First-principles data

Calculations on Hf₆GaBi₂ (P6̄2m, #189) with r2SCAN yield a phonon energy ħω below which 50% of the resistivity ρ(77 K) arises of 12 meV.
With r2SCAN+U, we obtain for Rb₂Ni₂TeO₆ (C2/m, #12) (at 600 K) a lattice contribution to the thermal conductivity parallel to a of 2.1 W m⁻¹ K⁻¹, a phonon thermal conductivity along b of 2.1 W m⁻¹ K⁻¹ and a lattice thermal conductivity κl in the c direction of 1.3 W m⁻¹ K⁻¹.
With r2SCAN and r2SCAN+rVV10, we obtain for Ca₄As₂Te (Fd3̄m, #227) a largest ωLO among the polar modes of 252 1/cm.
With r2SCAN, we obtain for Ti₈ON₇ (Fm3̄m, #225) (at 300 K) (remark: metallic, and in good metals electrons carry most of the heat; the lattice part leaves out scattering by electrons, so may be too high) a Wiedemann–Franz estimate of κe at room temperature of 23 W m⁻¹ K⁻¹, a κL of 38 W m⁻¹ K⁻¹, a lattice contribution to thermal conductivity in the isotopically pure limit of 40 W m⁻¹ K⁻¹, a lattice thermal conductivity κL for 100 nm grains of 15 W m⁻¹ K⁻¹, a phonon thermal diffusivity Dph of 12 mm²/s, an isochoric heat capacity per unit volume of 3.21 MJ/(m³ K) and an anharmonic phonon line width in % of frequency (heat-capacity-weighted average) of 1.1.
With r2SCAN+U+rVV10, we obtain for RbVCl3 (P63/mmc) a phonon free energy at 50 K of 28 meV per atom, a phonon free energy at 100 K of 23 meV per atom, a phonon free energy at 200 K of 0.0 meV per atom, a phonon free energy at 298 K of -34 meV per atom, a phonon free energy at 600 K of -180 meV per atom and a phonon free energy at 1000 K of -433 meV per atom.
Calculations on SrCaMgSbP (Cmc2₁, #36) (at 300 K) with r2SCAN+rVV10 yield a median heat-carrier MFP of 40 nm, a median speed of heat-carrying phonons of 2.3 km/s and a thermal-conductivity-weighted median phonon lifetime of 16 ps.
Calculations on chalcopyrite Ga₀.₅Al₀.₅As (I4̄2d, #122) (at 600 K) with r2SCAN yield a κL of 18 W m⁻¹ K⁻¹, a lattice contribution to thermal conductivity in the isotopically pure limit of 18 W m⁻¹ K⁻¹, a lattice thermal conductivity κL for 100 nm grains of 7.2 W m⁻¹ K⁻¹, a phonon thermal diffusivity Dph of 10 mm²/s, an isochoric heat capacity per unit volume of 1.77 MJ/(m³ K) and an anharmonic phonon line width in % of frequency (heat-capacity-weighted average) of 0.94.
Calculations on Cu₆SnWSe₈ (F4̄3m, #216) with r2SCAN yield a largest ωLO among the polar modes of 288 1/cm.
Calculations on Zn₂AlAsO₆ (C2/c, #15) with r2SCAN yield a phonon free energy at 50 K of 77 meV per atom, a phonon free energy at 100 K of 76 meV per atom, a phonon free energy at 200 K of 69 meV per atom, a phonon free energy at 298 K of 56 meV per atom, a phonon free energy at 600 K of -19 meV per atom and a phonon free energy at 1000 K of -171 meV per atom.
With r2SCAN, we obtain for La₂MgGa₇ (P4̄m2, #115) a Tc assuming an effective Coulomb repulsion μ* of 0.10 of 5.0 K and a Tc assuming an effective Coulomb repulsion μ* of 0.16 of 2.7 K.
With r2SCAN, we obtain for VAu₄ (I4/m, #87) a 1D u_rms(V) at 0 K of 0.045 Å and a 1D u_rms(Au) at 0 K of 0.033 Å.
Calculations on cubic magnesium phosphide with r2SCAN yield a static dielectric constant ε0 of 11.